Computed values

compound	system	theory	remark	result
Ga dangling bond (backed by three N) with added F near the interface of SiO2 on the polar faces of Al0.25Ga0.75N	0.5 Å inside Al₀.₂₅Ga₀.₇₅N from interface 1, where its (0001) metal face meets SiO₂	TASK	one site in one model; one charge is only metastable; a lower structure may be missing; the passivant doesn't stay bonded at the defect; the defect moves or rebonds away from this site; the same calculation in HSE06 missed its lab check	Fermi level position above the Al₀.₂₅Ga₀.₇₅N VBM where the stable charge state changes between -1 and -2 4.07 eV
interstitial H near the Si₃N₄/Al₀.₂₅Ga₀.₇₅N interfaces on both polar faces	3.6 Å into the Al0.25Ga0.75N from interface 1, the metal face, (0001), of Al0.25Ga0.75N against Si3N4, bonded to 1 N at charge +1, bonded to 1 Al + 2 Ga at charge -1	TASK	one site in one model; a metastable level in HSE06; the H stays a proton, with its electrons on the stack's own atoms; its depth differs with its charge; the same calculation in HSE06 missed its lab check	Fermi level position above the Al₀.₂₅Ga₀.₇₅N VBM where the stable charge state changes between 0 and -1 1.86 eV
an N vacancy near the interface of pseudomorphic Al0.25Ga0.75N on GaN(0001)	1.6 Å into the Al0.25Ga0.75N from interface 2, the N face, (000-1), of GaN against Al0.25Ga0.75N, at a site bonded to 1 Al + 3 Ga	HSE06	one site in one model; this method missed its lab check	Fermi level position above the Al₀.₂₅Ga₀.₇₅N VBM where the stable charge state changes between +1 and 0 3.35 eV; (+1/0) charge transition level below the CBM of Al₀.₂₅Ga₀.₇₅N 0.37 eV
an O vacancy near the interface of Al2O3 on Al0.25Ga0.75N(0001)	4.7 Å into the amorphous Al2O3 from interface 2, the N face, (000-1), of Al0.25Ga0.75N against Al2O3, at a site bonded to 3 Al	HSE06	one site in one model; this method missed its lab check	Fermi level position above the Al₀.₂₅Ga₀.₇₅N VBM where the stable charge state changes between +1 and 0 3.05 eV; (+1/0) charge transition level below the CBM of Al₀.₂₅Ga₀.₇₅N 0.67 eV; +1/0 trap level above the valence band edge of amorphous Al₂O₃ 3.70 eV; (+1/0) charge transition level below the CBM of amorphous Al₂O₃ 1.74 eV